PET-OMat-S (machine-learned potential) predicts that a neutral V_Cd center (site 2 of 7) in Cd7HgSe7Te (Cm, no. 8) (32-atom cell, from the pure elements) has an energy of formation of 3.01 eV.
r²SCAN predicts that a neutral Pd_Ag center in Pd3AgCu2 (P-3m1, no. 164) (54-atom cell, from the pure elements) has an energy of formation of -0.09 eV.